When Na$_2$CuCoF$_6$ (space group P2$_1$/c, monoclinic) is calculated with r2SCAN, the net moment is 0.00 μB/atom.